Calculated properties

When Cl2 Cs2 F4 Pd1 (I4/mmm) is calculated with r²SCAN, the average Bader charge of Cs is 0.92 e, the average Bader charge of Pd is 1.58 e, the average Bader charge of Cl is -0.44 e and the average Bader charge of F is -0.63 e. We ran r²SCAN+rVV10 on Hf2NbSe6 (C2/m) and found that its average Bader charge of Hf is 2.03 e, its average Bader charge of Nb is 1.70 e and its average Bader charge of Se is -0.96 e. When K2Pu3O8(SeO3)2 (P-1) is calculated with r²SCAN+U, the average Bader charge of K is 0.90 e, the average Bader charge of Pu is 2.76 e, the average Bader charge of Se is 2.07 e and the average Bader charge of O is -1.02 e. When Ag1 Nb2 S4 Se2 (C2/m) is calculated with r²SCAN+rVV10, the average Bader charge of Ag is 0.37 e, the average Bader charge of Nb is 1.85 e, the average Bader charge of Se is -0.52 e and the average Bader charge of S is -0.76 e.